Simulation summary

Crystal	System	Theory	Remark	¹⁷O NMR quadrupolar coupling parameter C_Q [MHz]
InGaZnO₄ in the amorphous state	O atom (bonded to 1 In, 1 Ga and 1 Zn; 2.84 Å from the defect) at an O vacancy holding one H (charge +1; as H on metal; the missing O was bonded to 2 In, 1 Ga and 1 Zn; nearest metals In at 2.0 Å, Zn at 2.1 Å, Ga at 2.2 Å, In at 2.8 Å and Zn at 3.2 Å)	LAK on r2SCAN geometries	such values missed their lab check; a learned potential made the glass	4.47